{"formula": "Ba3HfTi2O9", "sg": "P-3m1, No. 164", "case": "Sb(Ti), 1 of 6 replaced", "xc": "GGA-PBEsol", "substitution energy [eV]": 6.0}
{"formula": "ScCuHfSe4", "sg": "Imma, No. 74", "case": "Co(Cu), 1 of 4 replaced", "xc": "GGA-PBEsol", "substitution energy [eV]": 1.1}
{"formula": "Ba2CuO3", "sg": "Immm, No. 71", "case": "Ta(Cu), 1 of 5 replaced", "xc": "SevenNet-l3i5 (machine-learned potential)", "substitution energy [eV]": -3.7}
{"formula": "6R-tantalum(IV) sulfide", "case": "Pt(Ta) (site 1 of 2), 1 of 8 replaced", "xc": "HSE06+D3(BJ)", "substitution energy [eV]": 3.2}
{"formula": "BaW2O6", "sg": "C2/m, No. 12", "case": "vanadium dopant on a W site, 1 of 8 replaced", "xc": "r²SCAN", "remark": "doubtful", "substitution energy [eV]": -0.6}
{"formula": "BaLaAl2O6", "sg": "Fm-3m, No. 225", "case": "Sc(La), 1 of 4 replaced", "xc": "HSE06", "substitution energy [eV]": 1.7}
{"formula": "SnGe5SeTe5", "sg": "P1, No. 1", "case": "Sb(Sn), 1 of 4 replaced", "xc": "r²SCAN", "remark": "doubtful", "substitution energy [eV]": 1.2}
{"formula": "ScTaGa", "sg": "P4/nmm, No. 129", "case": "Sn(Ga), 1 of 8 replaced", "xc": "LAK", "remark": "doubtful: it includes the strain energy of another functional's geometry", "substitution energy [eV]": 0.3}